Simulation summary

## Ca2ZnN (Cmcm)
DFT (r2SCAN) results
average partial charge on calcium by Bader partitioning: 1.37 e
average partial charge on zinc by Bader partitioning: -0.73 e
average partial charge on nitrogen by Bader partitioning: -2.02 e

## C16H16CuO4 (P-1)
hybrid DFT (HSE06) results
calculated smallest direct gap: 3.44 eV

## AgCrF6 (P-1)
r2SCAN+U+rVV10 results
C11: 81.4 GPa
C12: 18.7 GPa
C13: 36.7 GPa
C22: 55.1 GPa
C23: 29.1 GPa
C33: 75.4 GPa

## Au1 Nb3 (P4/mmm, tetragonal)
DFT (r2SCAN) results
Nb 4d PDOS per atom integrated over occupied states: 4.3
occupied Nb 4d band center relative to the Fermi level: -1.95 eV
Au 5d PDOS per atom integrated over occupied states: 9.5
occupied Au 5d band center relative to the Fermi level: -5.33 eV

## Ag1 Bi1 Se3 Sn1 (P21/m, monoclinic)
r2SCAN+rVV10 results
mean atomic volume: 26 Å^3/atom

## Co2 Cu1 Pt3 (P4/mmm, tetragonal)
DFT (r2SCAN) results
N(EF) with SOC: 0.68 per eV per atom
cohesion energy calculated with SO coupling: 4.91 eV per atom

## Ga2 La1 Ru2 (I4/mmm, tetragonal)
DFT (r2SCAN) results
formation energy: -0.4 eV per atom

## F6 Ga1 Pb1 Tl1 (P312, trigonal)
DFT (r2SCAN) results
electron effective mass for density of states calculations: 6.1 m0
conduction band effective density of states Nc at room temperature: 3.8e+20 cm^-3
energy separation between the two lowest conduction bands: 0.83 eV
effective mass (holes): 3.2 m0
hole density-of-states effective mass: 3.1 m0
effective valence band density of states (300 K): 1.4e+20 cm^-3

## Au6 In2 Ti1 (C2/m, monoclinic)
DFT (r2SCAN) results
imaginary part of the interband dielectric function at 3 eV: 15
imaginary part of the interband dielectric function at 5 eV: 5.5

## Au2 Ge1 Pd1 Sr1 (Imm2, orthorhombic)
DFT (r2SCAN) results
average partial charge on strontium by Bader partitioning: 1.46 e
average partial charge on palladium by Bader partitioning: -0.36 e
average partial charge on gold by Bader partitioning: -0.65 e
average partial charge on germanium by Bader partitioning: 0.21 e

## Rh7 Y3 Zn2 (R-3m, rhombohedral)
DFT (r2SCAN) results
C11: 253 GPa
C12: 126 GPa
C13: 107 GPa
C33: 282 GPa
C44: 46.3 GPa
C14: 13.2 GPa

## Co1 Hf2 Nb1 (P4/mmm, tetragonal)
DFT (r2SCAN) results
Hf 5d PDOS per atom integrated over occupied states: 3.1
occupied Hf 5d band center relative to the Fermi level: -2.21 eV
Nb 4d PDOS per atom integrated over occupied states: 4.3
occupied Nb 4d band center relative to the Fermi level: -1.76 eV
Co 3d PDOS per atom integrated over occupied states: 7.8
occupied Co 3d band center relative to the Fermi level: -2.47 eV

## Ca2 Ni1 O6 Ta1 (P21/m, monoclinic)
r2SCAN+U results
C46: -0.4 GPa

## Ga1 In2 Y1 (P4/mmm, tetragonal)
DFT (r2SCAN) results
C11: 111 GPa
C12: 42.8 GPa
C13: 43.8 GPa
C33: 97.4 GPa
C44: 28.0 GPa
C66: 35.7 GPa

## CaH4I2O10·4H2O (C2/c, monoclinic)
r2SCAN+rVV10 shifted to the HSE06 gap results
refractive index along the b axis at 589 nm: 1.70
principal refractive index at 589 nm (axis inclined 8° to c): 1.73
refractive index at 589 nm nearly parallel to a*: 1.78

## Ni1 Np1 Si3 (I4mm, tetragonal)
DFT (r2SCAN) results
plasma frequency ωp: 3.99 eV
square root of the mean-square Fermi velocity: 5.61 ×10⁵ m/s
λ × ρ0: 19.6 ×10⁻¹⁶ Ω m²
minimum plasma energy ħω_p: 2.46 eV
maximum plasma frequency: 4.56 eV
ρλ along the most favorable axis: 15.9 ×10⁻¹⁶ Ω m²

## Bi1 La2 Rb3 Te6 (C2/m, monoclinic)
r2SCAN+rVV10 results
mean atomic volume: 40 Å^3/atom

## LaRuZn2 (Pnma)
DFT (r2SCAN) results
reflectance at a wavelength of 450 nm: 52 %
reflectance at a wavelength of 550 nm: 53 %
reflectance at a wavelength of 633 nm: 52 %
reflectance at a wavelength of 650 nm: 52 %

## Ga1 Mn1 Pt1 Zn1 (I-4m2, tetragonal)
DFT (r2SCAN) results
Ga 4s PDOS per atom integrated over occupied states: 1.4
occupied Ga 4s band center relative to the Fermi level: -7.58 eV
Ga 4p PDOS per atom integrated over occupied states: 2.9
occupied Ga 4p band center relative to the Fermi level: -4.18 eV

## C6H4AgN5 (P-1, triclinic)
r2SCAN+rVV10 results
C44: 17.4 GPa
C55: 9.1 GPa
C66: 8.5 GPa
C14: -2.8 GPa
C15: 1.0 GPa
C16: -4.2 GPa

## Cr2 Hf1 O8 Tl1 (P2/c, monoclinic)
r2SCAN+U results
N(EF) with SOC: 0.08 per eV per atom

## As2 La1 Sb1 (Cm, monoclinic)
r2SCAN+rVV10 results
electric field gradient Vzz at La: 8.39 ×10²¹ V/m²
La quadrupolar asymmetry parameter ηQ: 0.30
magnitude of the La quadrupole coupling constant: 41.8 MHz
frequency of the uppermost La NQR line: 8.87 MHz
electric field gradient Vzz at Sb: -20.0 ×10²¹ V/m²
Sb quadrupolar asymmetry parameter ηQ: 0.49

## Li3 O6 Sc2 V1 (P-1, triclinic)
r2SCAN+U results
nearest-neighbour V–O distance: 2.01 Å
nearest-neighbour Li–O distance: 2.05 Å
nearest-neighbour Sc–O distance: 2.09 Å

## B4 Fe1 Zr1 (Pbam, orthorhombic)
DFT (r2SCAN) results
largest on-site spin moment (sphere-integrated): 1.44 μ_B

## Ca2 La1 O6 Sb1 (R-3, rhombohedral)
DFT (r2SCAN) results
nearest-neighbour Sb–O distance: 2.00 Å
nearest-neighbour Ca–O distance: 2.33 Å
nearest-neighbour La–O distance: 2.40 Å

## Li2 Pb2 Pd1 (Fddd, orthorhombic)
DFT (r2SCAN) results
unscreened Drude plasma frequency ħω_p: 5.25 eV
minimum principal-axis bare plasma energy ħω_p,min: 4.88 eV
lowest bulk plasmon energy: 11.72 eV
plasmonic quality factor −ε1/ε2 at 633 nm: 0.60
solar absorptance of an opaque sample: 36 %
light transmittance τv of a 10 nm layer: 43 %

## Si6 V2 W1 (C222, orthorhombic)
DFT (r2SCAN) results
remark: metallic, and in good metals electrons carry most of the heat
electron thermal conductivity ke at room temperature (WF law): 17 W/mK
bulk/shear modulus ratio: 1.19
longitudinal acoustic velocity: 8.07 km/s
vt: 5.08 km/s
Debye velocity: 5.60 km/s
Debye temperature θD: 712 K
κph,min: 1.9 W/mK

## SrHg2 (Imma)
DFT (r2SCAN) results
N(EF) with SOC: 0.55 per eV per atom

## Ba1 La1 Te4 (C2/m, monoclinic)
r2SCAN+rVV10 results
average Bader volume of Ba: 28.0 Å^3
average Bader volume of La: 22.7 Å^3
average Bader volume of Te: 41.3 Å^3

## BaSr3As3 (P213)
r2SCAN+rVV10 results
nearest-neighbour Sr–As distance: 3.12 Å
nearest-neighbour Ba–As distance: 3.21 Å

## Ag2 Ge1 Te3 (Cc, monoclinic)
r2SCAN+rVV10 results
C44: 12.7 GPa
C55: 8.3 GPa
C66: 14.0 GPa
C15: 11.1 GPa
C25: -2.4 GPa
C35: 1.6 GPa

## Ba2PdAgSb2 (P-6m2)
r2SCAN+rVV10 results
modulus of rigidity (G): 25.9 GPa
Young's modulus (Y): 66.7 GPa
Poisson's ratio: 0.29
theoretical density: 6.65 g/cm^3
bulk modulus B: 50.0 GPa
universal anisotropic index: 0.23